First-principles data

CH₂CHC(O)CHC* + O* -> CHCHC(O)CHC* + OH* on Ru (0001) / rev-vdW-DF2 (remark: not checked against measurements) / reaction energy (each species adsorbed separately) 0.50 eV